{"compound": "patronite VS4", "space_group": "C2/c", "method": "r²SCAN+rVV10", "density ρ [g cm⁻³]": 2.83, "decomposition energy ΔE_d (compound minus competing phases) [meV per atom]": -29, "energy of cohesion [eV/atom]": 4.11, "lab value": "density 2.8 g/cm³ (monoclinic)"}
{"compound": "BaO3Ti", "space_group": "Cmc2_1", "method": "DFT-r2SCAN", "density ρ [g cm⁻³]": 5.66, "decomposition energy ΔE_d (compound minus competing phases) [meV per atom]": 30, "energy of cohesion [eV/atom]": 6.43, "lab value": "BaO3Ti (phase not stated): density 5.9873 g/cm³ (powder, X-ray density, calcined at 900 C, X-ray diffraction)"}